Simulation summary

Formula & Space group & Theory & Atomic volume [Å³ per atom] \\
\hline
La₂CoSb₃ & P4/nmm, tetragonal & r²SCAN+rVV10 & 28.2 \\
U3N5 & P-1 & r2SCAN meta-GGA & 14.3 \\